Calculated properties

Formula & Space group & Case & Functional & Remark & Result \\
\hline
HfZrO4 & Pc, no. 7 & point defect Cr_Hf, polar orthorhombic phase, Hf and Zr in alternate (001) planes, charge -2, spin 2, about C1 symmetry, nucleus: O with 2 Zr at 2.06 to 2.18 Å and 1 Hf at 2.11 Å, 2.5 Å from the atom with the most spin & HSE & the sign means little, as η is near 1 & nuclear quadrupole coupling constant of ¹⁷O 1.51 MHz; ηQ 0.99 \\
Cp(ads) → cyclo[CCHCHCHCH](ads) + H(ads) on the Al-terminated (10-11) surface of Ni2Al3 & - & - & optB88-vdW//rev-vdW-DF2 & not checked against measurements & reaction energy at infinite separation of the adsorbed species -0.01 eV \\
bare (110)-oriented RuO2 surface & - & ordered monolayer of the sulfonic acid C4H10O3S (R-SO3H → RSO3* + H*, R = butyl, H* on a surface anion), 3.4 molecules per nm², 2 per cell & r2SCAN+rVV10 on rev-vdW-DF2 geometries & not checked against measurements; r2SCAN+rVV10's magnetism here may be an artefact; without spin, though the layer may be magnetic & reaction energy per molecule relative to the uncoated surface and gas-phase molecules (negative = favorable) -3.09 eV \\
gas-phase ligand exchange Al(CH3CH(CH3)O)(CH3)2 + Zn(C2H5)2 → Al(CH3CH(CH3)O)(C2H5)(CH3) + Zn(C2H5)(CH3) & - & - & ωB97X-D3(BJ) & - & entropy change of the reaction at 298 K and 1 bar -7.4 J/(mol K) \\
hydroxylated monoclinic ZrO2(-111) surface (4.5 bridging OH/nm²) & - & N atom (in C6H18N3Ti; bonded to 2 C and Ti) of the adsorbed product of the step O-H* + Ti(NMe2)4 → O-Ti(NMe2)3* + HNMe2, coverage 0.75 per nm² & r2SCAN ΔSCF on r2SCAN+rVV10 geometries & its lab check passed, but had no case like this; the product may have lower forms & BE(N 1s) relative to E_vac of the surface prior to adsorption (single-line experimental calibration) 402.24 eV \\
interstitial Ag in amorphous TaN & - & relaxed from the largest voids, mean over sites & RPBE on r2SCAN geometries & the same calculation in r2SCAN missed its lab check; a learned potential made the glass; the glass settled further at some sites; an estimate, as the glass settled further at some sites; single hops understate the barrier to diffusion & E_sol at the TS of the minimum-barrier hop (vs. bulk Ag) 4.45 eV \\
an antiparallel bilayer of SnS2 sliding from AbC AcB to AbC BaC stacking & - & at -4% biaxial strain, sites lettered from the bottom, anions in capitals & optB86b-vdW & not checked against measurements; this method probably binds layers somewhat too strongly & interlayer E_bind 20.47 meV/Å^2; E_barrier for interlayer sliding 14.31 meV per unit cell; barrier height per unit area along the sliding path 1.332 meV/Å^2 \\
corundum (Al2O3) & - & (C_O–Ge_Al) defect complex, charge +1, spin 1, about C1 symmetry, nucleus: O with 4 Al at 1.86 to 2.04 Å, 2.57 Å from the atom with the most spin & r2SCAN on HSE06 geometries & in a test radical the isotropic part was over 25% off the all-electron value & a_iso(¹⁷O) -19.0 MHz; ¹⁷O dipolar hyperfine coupling T (A∥ = a_iso + 2T) -6.59 MHz \\